Calculated properties

HISS run on lanthanum platinum iodide LaPtI [P-3m1, #164], 2D sheet, 1L finished: theoretical band-gap energy = 1.53 eV
DFT-PBEsol run on GeSi [R3, #146], cobalt-for-silicon substitution (Co(Si)) (site 3 of 4), 1 in every 24 substituted (remark: doubtful: the moment doesn't fit the electron count, so bands are partly filled on this k-mesh) finished: total magnetization of the cell = 0.750 μ_B, highest spin magnetic moment among all atomic sites = 0.422 μ_B
HISS run on rhombohedral praseodymium orthoaluminate finished: highest spin magnetic moment among all atomic sites = 1.920 μ_B
DFT-PBEsol run on Ba2MgAsSb [Cmc21], (100) surface, 4.7 Å film finished: conduction band minimum below the vacuum level = 1.54 eV